Calculated properties

Q: What does ωB97X-D3(BJ) give for gaseous CrO2Cl⁻ (triplet, anion of: chlorodioxochromium)?
A: The center–ligand internuclear distance R(Cr–O) is 1.602 angstrom, the interatomic distance d(Cr-Cl) is 2.271 angstrom, the Cl-Cr-O bond angle is 117 ° and the angle subtended at Cr by two O atoms is 126 °.

Q: What does DD-PBE0 on HSE06 geometries give for the V$_\text{Zn}$–Mg$_\text{Zn}$ complex in monoclinic IGZO [P2/m, no. 10] (Ga and Zn ordered in rows, charge -1, spin 1/2, about C1 symmetry, nucleus: In with 6 O at 2.09 to 2.24 Å, 4.73 Å from the atom with the most spin) (remark: this charge is never the stable one; the isotropic part lacks core polarization)?
A: The Fermi contact hyperfine parameter a of ¹¹⁵In is -14.7 MHz and the axial hyperfine parameter b for indium-115 (with A∥ = a + 2b) is 0.60 MHz.